Simulation summary

1. intermetallic HfZr<sub>2</sub>Pt<sub>9</sub> [P4/mmm, no. 123]: DFT-r2SCAN ρ × λ (worst axis) 75.0 ×10⁻¹⁶ Ω m²
2. yttrium iridium boride (Y<sub>2</sub>Ir<sub>9</sub>B<sub>6</sub>) [P6/mmm, no. 191]: DFT-r2SCAN calculated band-gap energy 0.00 eV
3. Ag4AlSn [P4/mmm]: DFT-r2SCAN modulus of rigidity 16.0 GPa, Young's modulus 45.3 GPa, ν 0.42, density 8.77 g/cc, bulk modulus of elasticity 89.0 GPa, A<sub>U</sub> 1.8
4. intermetallic SrAu<sub>2</sub>Al<sub>5</sub> [Immm, no. 71]: DFT-r2SCAN modulus of rigidity 52.3 GPa, Young's modulus 131 GPa, ν 0.25, density 6.55 g/cc, bulk modulus of elasticity 88.9 GPa, A<sub>U</sub> 0.06